DFT results

crystal; symmetry; case; functional; remark; result
2H-tin disulfide; No. 164; two-dimensional crystal, 4 layers; PBE+D3(BJ); -; "average nearest-neighbor distance ⟨dNN⟩ 2.583 Å; out-of-plane distance between the outermost atoms 20.44 Å; average interlayer spacing 5.826 Å"
PdNiSi2; Pmm2; (110) surface, 4.6 Å film; DFT (LDA); -; E_vac − EF 5.01 eV
TaW3S4Se4; No. 156; Nb on the W site (site 3 of 3), 1 in 9; PBE+D3(BJ); -; substitution energy E_sub -0.83 eV
L12 AuAg3; -; (1 1 1) facet, 7.0 Å film; PET-MAD-S 1.6 (machine-learned potential); -; surface energy 0.94 J m⁻²
PdAu; No. 166; (11-20) facet, 9.8 Å film; DFT (LDA); doubtful; density of states within about 0.2 eV of the Fermi energy 0.812 states/eV per atom
GaInO3; No. 148; (0001) facet, 9.4 Å film; DFT-PBE; -; ionization potential (IP) 6.49 eV
Pt2Mo-type MoNi2; -; (0 0 1) facet, 11.4 Å film; DFT-PBE; -; density of states within about 0.2 eV of the Fermi energy 1.050 states/eV per atom
Cd2MgZnS3Te; No. 6; In on the Cd site (next to 3 S and 1 Te), 1 in 8; DFT-r2SCAN; -; substitution energy E_sub 1.27 eV